[DFT-HSE06] V_As near the interface of Al2O3 with cation-terminated In0.5Ga0.5As(001), 2.0 Å deep in In0.5Ga0.5As, from interface 1 at its cation-terminated top (001) face bordering Al2O3 (remark: one site in one model; a metastable level; this method missed its lab check): thermodynamic charge-state transition energy (+3/+2) from the valence band top of In0.5Ga0.5As = 0.21 eV